DFT results

monoclinic HfO₂, lutetium atom occupying a hafnium lattice site neighboring a titanium atom occupying a hafnium lattice site (LuHf–TiHf), charge 0, spin 1/2, about C1 symmetry, nucleus: O with 1 Ti at 2.08 Å and 2 Hf at 2.23 to 2.27 Å, with the most spin
functional: HSE
principal component of A(¹⁷O) with the smallest absolute value: 72.7 MHz
¹⁷O HFC principal value Aii (second largest in magnitude): 74.3 MHz
oxygen-17 hyperfine interaction tensor eigenvalue farthest from zero: -294 MHz
A_iso^core(¹⁷O): 105 MHz